Computed values

Experiment gives Li2O (Fm-3m) a = 4.628 Å (antifluorite) and a density of 2013 kg/m³ (298 K). When Li2O [Fm-3m] is calculated with GGA-PBEsol, the a is 4.581 Å, the D_calc is 2.064 g/cm3, the average nearest-neighbour interatomic distance is 1.984 Å and the avg. distance from Li to its 4 NNs is 1.984 Å.

In the lab, Cu2O (cuprite, Pn-3m) at ambient pressure shows a = 4.27 Å (299 K) and a density of 6.15 g/cm³. When cuprite (Cu2O) (at 4 GPa) is calculated with r²SCAN, the a is 4.205 Å, the D_calc is 6.393 g/cm3, the average nearest-neighbour interatomic distance is 1.821 Å, the shortest bond length from Cu to its first coordination sphere is 1.821 Å, the largest Cu–ligand distance in the first coordination shell is 1.821 Å and the change in cell volume is -2.894 %.

When ScRuCoP2 [I-4m2] is calculated with r²SCAN, the a is 3.799 Å, the c lattice constant is 9.421 Å, the D_calc is 6.521 g/cm3 and the average nearest-neighbour interatomic distance is 2.379 Å.

When Ca2CoPtN [P4/mmm] is calculated with GGA-PBEsol, the a is 4.936 Å, the c lattice constant is 3.446 Å, the D_calc is 6.887 g/cm3 and the average nearest-neighbour interatomic distance is 2.278 Å.